{"formula": "otherwise clean GaN(10-10)", "case": "reaction CH3* + H* → CH2* + H2(g) (elimination from an adsorbed fragment; the group's H leaves with the other site's H) at two bonded surface atoms (Ga-CH3 and N-H), 1.32 nm² cell", "xc": "RPBE//r²SCAN+rVV10", "remark": "not checked against measurements; other bonds change too", "reaction energy with products at infinite separation [eV]": 2.39, "surface reaction energy excluding product desorption [eV]": 2.40, "desorption energy of the gaseous product [eV]": -0.01}
{"formula": "Ru(0001) with a terrace Cl coverage of 4.0 nm⁻²", "case": "etch step *RuCl + *Cl → RuCl2(g) (the Ru is an adatom, and takes Cl from the terrace), 1.01 nm² surface cell", "xc": "rev-vdW-DF2//r²SCAN+rVV10", "remark": "not checked against measurements; the open-shell product is less sure", "overall reaction energy to the desorbed products [eV]": 5.10, "desorption energy of the gaseous product relative to its most stable adsorbed state found [eV]": 5.25}
{"formula": "SiH₃CH₃* ⟶ SiH₂CH₃* + H* at the Ni-terminated (100) facet of δ-phase Ni₂Si (lattice constants b < a < c)", "xc": "optB88-vdW//rev-vdW-DF2", "remark": "not checked against measurements", "reaction energy with each species adsorbed separately [eV]": -0.32}
{"formula": "elementary step H₂O* → OH* + H* on the Si-terminated (011) surface of MnP-type RhSi (axes b < a < c)", "xc": "rev-vdW-DF2", "remark": "not checked against measurements", "reaction energy with each species adsorbed separately [eV]": -0.85}
{"formula": "reaction Mo(acac)* → Mo(CH3C(O)CHC(CH2)O)* + H* on Mo(321)", "case": "acac: acetylacetonate", "xc": "optB88-vdW//rev-vdW-DF2", "remark": "this method puts whole depositions too far uphill", "reaction energy with each species adsorbed separately [eV]": -0.55}
{"formula": "amorphous SiO2 with 4.1 OH per nm²", "case": "reaction C4H12NOSi* + H* → C4H13NOSi at a full inhibitor layer of bis(dimethylamino)dimethylsilane (bound by SiMe2(NMe2)2 + H* → SiC4H12N* + C2H7N; 2.1 per nm²), 1.45 nm² cell", "xc": "r²SCAN+rVV10", "remark": "this method missed its lab check on layers' densities and losses; one patch of a glass that a learned potential made; the adsorbed product is no minimum; the slab has a lower form", "reaction energy to the adsorbed products [eV]": 1.81, "desorption energy of the gaseous by-product [eV]": 0.62}
{"formula": "CCHCC(C)O* dissociation into CCHC* and CCO* on Ir(211)", "xc": "RPBE//rev-vdW-DF2", "remark": "not checked against measurements", "reaction energy with each species adsorbed separately [eV]": -0.30}
{"formula": "dissociation of adsorbed TiNF into adsorbed TiF and adsorbed N on the N/Ti-terminated (100) surface of TiN", "xc": "rev-vdW-DF2", "remark": "this method puts whole depositions too far uphill", "reaction energy with each species adsorbed separately [eV]": 2.81}
{"formula": "surface reaction CH₂NCHC(CH₂)O_ads → CH₂C(O)CHNCH_ads + H_ads on single-crystal Cu(111)", "xc": "optB88-vdW//rev-vdW-DF2", "remark": "not checked against measurements", "reaction energy with each species adsorbed separately [eV]": 0.78}
{"formula": "step in which adsorbed NH₃ and adsorbed O react to give adsorbed NH₂ and adsorbed OH on Co(0001)", "xc": "r²SCAN+rVV10//rev-vdW-DF2", "remark": "not checked against measurements", "reaction energy with each species adsorbed separately [eV]": -0.07}
{"formula": "bare W(110)", "case": "etch step HCl(g) → Cl (on 3 W) + H (on 3 W) (HCl breaking its H-Cl bond), 1.13 nm² cell", "xc": "RPBE//r²SCAN+rVV10", "remark": "not checked against measurements", "reaction energy ΔEr from the isolated reactants to the product [eV]": -2.05}
{"formula": "model native oxide of W: a-WO₃, 4.1 OH nm⁻²", "case": "reaction [C4H9S]* + MoCl5 → Cl* + [C4H9S]MoCl4 at a full inhibitor layer of butanethiol (bound by BuSH + OH* → C4H9S* + H2O; 4.1 per nm²), 1.46 nm² supercell", "xc": "rev-vdW-DF2//r²SCAN+rVV10", "remark": "not checked against measurements; one patch of a glass that a learned potential made; other bonds change too", "reaction energy from the separated reactants to the separated products [eV]": 0.71}
{"formula": "the reaction SiH2F2* → SiH2F* + F* on Si-terminated C54-TiSi2(111)", "xc": "r²SCAN+rVV10//rev-vdW-DF2", "remark": "not checked against measurements", "reaction energy with each species adsorbed separately [eV]": 0.26}
{"formula": "a-Si₃N₄ with 4.3 NH₂/nm² and 4.3 NH/nm²", "case": "reaction N-H* + MoCl5 → N-MoCl4* + HCl at a full inhibitor layer of butylamine (bound by BuNH2 → C4H11N*; 1.7 per nm²), 1.16 nm² supercell", "xc": "optB88-vdW//r²SCAN+rVV10", "remark": "not checked against measurements; its edge-sharing tetrahedra may be unusually reactive; one patch of a glass that a learned potential made; the separated products may be too high; the slab has a lower form", "reaction energy from the separated reactants to the separated products [eV]": -1.35}
{"formula": "HCO(ads) → CH(ads) + O(ads) on Rh(111) at a CHC precoverage of 4.0 nm⁻²", "case": "surface cell area 1.01 nm²", "xc": "rev-vdW-DF2", "remark": "not checked against measurements; the surface itself rearranges; the layer rearranges into a lower form than its reference", "reaction energy with each species adsorbed separately [eV]": -0.21}
{"formula": "CH₃CH₂C_ad → CH₃CHC_ad + H_ad on PtSi (011) (Si-terminated, axes b < a < c)", "xc": "r²SCAN+rVV10//rev-vdW-DF2", "remark": "not checked against measurements; the surface itself rearranges", "reaction energy with each species adsorbed separately [eV]": -0.31}